crystal, space group, case, method, result
LiPdGaF6 (0001) surface, "P-31c, trigonal", "top layer a half-occupied layer of Pd, then 3 F", r2SCAN, height of occupied surface states above the valence-band maximum (VBM) 0.65 eV; surface LUMO depth below the bulk conduction band minimum 0.12 eV; direction-averaged surface stress (tensile positive) -0.9 N/m
SrYAgTe3, Cmcm, "(001) surface, ending in half a plane of SrAgTe over Te", r2SCAN+rVV10, height of occupied surface states above the valence-band maximum (VBM) 0.22 eV; direction-averaged surface stress (tensile positive) -0.1 N/m
BiSbS3 (101) surface, "Pnma, orthorhombic", "top layer S, then S", r2SCAN+rVV10, height of occupied surface states above the valence-band maximum (VBM) 0.24 eV; direction-averaged surface stress (tensile positive) 0.1 N/m
BaCaCrF7, P2/c, "(111) surface, ending in 4 F over 3 F", r2SCAN+U, height of occupied surface states above the valence-band maximum (VBM) 0.59 eV; surface LUMO depth below the bulk conduction band minimum 1.33 eV; direction-averaged surface stress (tensile positive) 0.9 N/m